ilmenite-type GeMgO3(01-12) surface, top layer O, then O and Mg, from the bulk band edges by HSE06 -> electron affinity 2.1 eV